Compound & Space group & Case & Functional & Remark & Result \\
\hline
PrZrO2N & P21/c & - & r2SCAN meta-GGA & - & formation energy -2.99 eV/atom \\
Ge1 O4 V1 & Cmmm & - & r2SCAN+U & - & shear modulus 146 GPa; Young's modulus 370 GPa \\
Ni1 Ti1 Zn2 & Fm3̄m & (100) facet, no spin & r2SCAN meta-GGA & - & surface energy 1.56 J/m2 \\
F1 Ti2 & R3̄m & - & r2SCAN meta-GGA & - & density 4.73 g/cm³; cohesive energy 4.69 eV/atom; states at Fermi level 0.761 per eV per atom \\
RaF2 & Fm-3m & - & HSE06 hybrid DFT & - & calculated band gap 7.88 eV \\
Ti3Ga2N & P4132 & interstitial Cl & r2SCAN meta-GGA & with one N atom pushed out of its site, with the framework broken & binding energy of one added Cl atom -2.50 eV \\
Hf₂SnN MAX phase & - & - & DFT (PBEsol) & - & density 12.48 g/cm³; energy above competing phases 26 meV/atom; states at Fermi level 0.37 per eV per atom \\
Gd2CoGa4Ge2 & I4/mmm & (001) surface & r2SCAN meta-GGA & - & work function 2.99 eV \\
Cu2 Hg1 In2 S5 & C222₁ & (100) facet & r2SCAN+rVV10 & - & ionization potential 4.81 eV \\
Ti3Nb3Sn2 & R32 & (10-11) surface & r2SCAN meta-GGA & on (10−11), with the saddle 0.66 eV below the gas & barrier to splitting gaseous H2O in r2SCAN 0.00 eV \\
Be7Cd8SnSi16As32 & I-4 & (100) surface & r2SCAN meta-GGA & - & surface energy 0.77 J/m2 \\
La1 Sn2 & Cmmm & (131) facet & r2SCAN+rVV10 & - & work function 3.51 eV \\
Co1 Li2 O10 Si4 & P2₁2₁2₁ & - & r2SCAN+U & the magnetic order is undecided & magnetic moment 0.18 μB/atom \\
O6 Sc3 Y1 & Ia3̄ & - & r2SCAN meta-GGA & - & calculated band gap 4.18 eV \\
BiScTe3 & R3m & - & HSE06 hybrid DFT & - & calculated least direct gap 1.34 eV; calculated band gap with spin-orbit coupling 0.10 eV \\
Ag2 Hg1 S1 Se3 Si1 & Cm & - & HSE06 with spin-orbit coupling & - & excess of the least direct gap over the band gap by HSE06 with spin-orbit coupling 0.09 eV; narrowing of HSE06's band gap by spin-orbit coupling 0.02 eV \\